{"formula": "Zr5SiN8", "sg": "R-3m, No. 166", "xc": "PET-OMat-S (machine-learned potential)", "G_VRH [GPa]": 76.91, "Young's modulus E in the Hill approximation [GPa]": 203.7, "Γ-point frequency of the computational cell's topmost phonon branch [1/cm]": 780.3, "Voigt-Reuss-Hill Poisson ratio ν_VRH": 0.324, "longitudinal wave velocity of the polycrystalline aggregate [km/s]": 7.334, "polycrystalline shear wave velocity [km/s]": 3.740}
{"formula": "ordered BeZnTe0.5Se1.5", "sg": "C2, No. 5", "xc": "DFT (r2SCAN)", "effective mass of electrons [m_0]": 0.26}